tetragonal Al3Nb in I4/mmm, bound N–vacancy pair, with the vacancy on the Nb site,, N coordination: 5 Al, incl. E_f(V_Nb) vs. elemental Nb, N source: N2 gas | r2SCAN meta-GGA (remark: not checked against measurements) | solution energy (without zero-point energy): 2.15 eV | solution energy (with zero-point energy): 2.16 eV
aqueous oxidation of the Si-H bond of SiH2(CH3)-H (a cluster model of hydrogen-rich SiC or SiCO) by peracetic acid, stepwise oxidative pathway, 1 M etchant, 3 added explicit waters | DLPNO-CCSD(T)/CBS//B3LYP-D4 plus ωB97M-V/SMD solvation (remark: this method missed its lab check) | Gibbs energy barrier at 25 °C (largest rise from the reactants or any minimum reached first): 144.3 kJ/mol | log10 of the Eyring rate per bond in s⁻¹ (25 °C, 1 mol/L of etchant): -12.5
4H-SiC, Be atom occupying a Si lattice site paired with a F atom occupying a C lattice site (BeSi–FC), 4H polytype, charge 0, spin 1/2, on the hexagonal site of Si and the quasi-cubic site of C, about C1 symmetry, nucleus: Si with 4 C at 1.88 to 1.89 Å, 2.91 Å from the atom with the most spin | HSE06 hybrid DFT (remark: this charge is never the stable one; the isotropic part lacks core polarization) | isotropic ²⁹Si hyperfine coupling a: -35.0 MHz | axial ²⁹Si hyperfine coupling b (A∥ = a + 2b): -2.06 MHz
gaseous MgCp(OSiMe3), name: (cyclopentadienyl)(trimethylsiloxo)magnesium | ωB97X-D3(BJ) | Hirshfeld charge on the Mg atom: 0.63 e | Hirshfeld charge on the cyclopentadienyl ligand: -0.19 e | Hirshfeld charge on the trimethylsiloxo ligand: -0.45 e
bare rutile SnO2(110), C atom (in C5H7O2; bonded to O and 2 C; one of 2 alike) of reacted acetylacetone (enol) (split into C5H7O2 (on Sn) and H (on O)), coverage 0.78 per nm² | r²SCAN ΔSCF on r²SCAN+rVV10 geometries (remark: its lab check passed, but had no case like this; other products may be lower; less sure, as electrons probably drifted into a level that the hole pulls down) | core-level C 1s binding energy (from the vacuum level of the adsorbate-free surface, calibrated to one measured line): 292.91 eV
hydroxylated α-Al2O3(0001) surface with 15.3 nm⁻² of bridging OH, reaction O-TiCl3* + H2O → O-TiCl2(OH)* + HCl (co-reactant's ligand exchange; following O-H* + TiCl4 → O-TiCl3* + HCl; the grafted Ti is bonded to one O and two OH of the surface), 1.37 nm² surface cell | r²SCAN+rVV10 (remark: this method missed its lab check on barriers) | activation barrier (from the adsorbed state): 0.85 eV | transition-state energy (relative to the separated reactants): 0.05 eV | reverse barrier (from the adsorbed products): 0.43 eV | overall barrier (largest rise from any state to a later one, desorption included): 1.02 eV
α-cristobalite SiO2(101) surface with 4.9 single silanol groups per nm², C atom (in C8H23N4Ta; bonded to 2 H and N) of the adsorbed product of the step O-Ta(NMe2)4* + H → O-Ta(NMe2)3(NMeCH2)* + H2 (earlier: Ta(NMe2)5 binds at O-H and loses NMe2 as HNMe2), surface concentration Γ = 0.61 nm⁻² | r²SCAN on r²SCAN+rVV10 geometries (remark: the product may have lower forms) | Bader charge of C (ground state): 0.44 e | Bader charge of C (with the core hole, counting its charge): -0.65 e | local spin moment of C (ground state): 0.30 μB | local spin moment of C (with the core hole): 0.23 μB | adsorbate's gain of Bader electrons with the core hole (which overstates the charge transfer): 0.12
the gas-phase protolysis IrHF5 + H2 → IrH2F4 + HF | ωB97X-D3(BJ) (remark: a species has a lower, rearranged form) | reaction entropy at 298 K and 1 bar: 25.3 J/(mol K) | zero-point contribution to the reaction enthalpy: 12.4 kJ/mol